{"formula": "Sr12Nd4O15", "sg": "Im-3m", "case": "(310) surface", "xc": "r2SCAN", "surface energy σ [J/m2]": 0.7}
{"formula": "rhombohedral CaHgO2", "sg": "R-3m, no. 166", "xc": "r²SCAN+rVV10", "crystallographic density Dx [g/cm3]": 6.68, "decomposition energy (negative if stable) [meV per atom]": -92, "cohesive energy Ec [eV atom⁻¹]": 4.11}
{"formula": "monoclinic Hf2W6Be6SiC12", "sg": "C2/m, no. 12", "xc": "HSE06", "crystallographic density Dx [g/cm3]": 11.40, "decomposition energy (negative if stable) [meV per atom]": 126}
{"formula": "rock-salt magnesium telluride", "xc": "r²SCANh, of the electrons alone, at long wavelengths", "linear birefringence": 0.000, "index of refraction": 2.691}
{"formula": "Tl2AgInSb2Te2Se4", "sg": "P-3m1", "case": "(01-13) surface", "xc": "r2SCAN", "surface energy σ [J/m2]": 0.2}
{"formula": "rhombohedral YScZr2N4", "sg": "R-3m, no. 166", "case": "spin-orbit: if heavy", "xc": "linear response in r²SCAN", "electron-phonon mass enhancement parameter λ": 0.47}
{"formula": "cubic SbBr4", "sg": "Fd-3m, no. 227", "xc": "r²SCAN+rVV10", "enthalpy of formation [eV atom⁻¹]": -0.4}
{"formula": "Pd7Zn8", "sg": "Immm", "xc": "r2SCAN", "modulus of elasticity in shear [GPa]": 55, "elastic modulus (E) [GPa]": 147}
{"formula": "monoclinic MnCd2In4Pb2", "sg": "C2/m, no. 12", "xc": "r2SCAN", "total magnetic moment per atom [μB/atom]": 0.0}
{"formula": "rhombohedral STO (SrTiO3)", "sg": "R-3c, no. 167", "xc": "HSE06", "total magnetic moment per atom [μB/atom]": 0.0}
{"formula": "(1 1 1) cubic Fe3Pt surface", "sg": "Pm-3n, no. 223", "xc": "r2SCAN", "work function [eV]": 4.3}
{"formula": "rhombohedral LiZr2RhIrCuSn2", "sg": "R3m, no. 160", "case": "temperature: 600, bands: hse06, carriers: holes, doping: 19", "xc": "strained cells' stresses (r²SCAN+rVV10)", "P-wave modulus M as provided to AMSET [GPa]": 224}
{"formula": "hexagonal Ni9In6Ga2Sn", "sg": "P6/mmm, no. 191", "xc": "phonons alone in r²SCAN, at 300 K", "r2SCAN electron mean free path at room temperature [nm]": 17.6}
{"formula": "monoclinic Cu4CdZnO8", "sg": "P2/c, no. 13", "xc": "derived from AMSET without the carriers' screening of phonons (r²SCAN's bands fitted to HSE06's, with spin-orbit coupling), and from the phonons' Boltzmann equation (r²SCAN)", "peak n-type ZT at 900 K with the lattice thermal conductivity scaled from 300 K": 0.43}
{"formula": "PtGe4", "sg": "Ccce", "xc": "r2SCAN", "total magnetic moment per atom [μB/atom]": 0.0}
{"formula": "triclinic K2SiS4", "sg": "P-1, no. 2", "xc": "r2SCAN", "pressure coefficient of the highest zone-center phonon frequency [cm⁻¹ per GPa]": 5.58, "mode Grüneisen parameter γi for the highest zone-centre optical mode": 0.16, "pressure derivative of the highest Raman-active phonon frequency [cm⁻¹ per GPa]": 5.58, "smallest zone-centre mode Grüneisen parameter γi (ω > 50 cm⁻¹)": 0.08, "bulk modulus under hydrostatic pressure [GPa]": 18, "highest zone-centre vibrational wavenumber excluding the longitudinal-optical (LO) shift [cm^-1]": 632}